Simulation summary

| Formula | Case | Theory | Remark | Result |
|---|---|---|---|---|
| initially bare Si(111), with adatoms and rest atoms (2×2), then modified (added H: 2.6 per nm²) | recoil ejection of SiH from the surface, SiH recoiling as a unit along the outward normal, bound to the surface by 3 Si–Si bonds, its Si initially 2.86 Å below the uppermost atom, 1.54 nm² supercell at 0 K | r²SCAN | Bader's method divides the host's own bonds unreliably | Bader charge of the kicked Si (before the kick) 0.62 e; mean Bader charge of the Si bonded to it (before the kick) 0.05 e |
| 2×1 reconstructed Si₀.₅Ge₀.₅(100) surface, each dimer atom bearing one H, with O added at a density of 1.6 per square nanometre | recoil ejection of SiHO from the surface, outward kick normal to the surface on all of SiHO including shared ligands, 2 Si-Ge and 1 O-Si bonds to the surface, Si 1.36 Å below the highest atom, A = 1.22 nm², T = 0 K | r²SCAN | Bader's method divides the host's own bonds unreliably | Bader charge of the kicked Si (before the kick) 1.71 e; mean Bader charge of the Ge bonded to it (before the kick) 0.00 e; mean Bader charge of the Si bonded to it (before the kick) 1.84 e |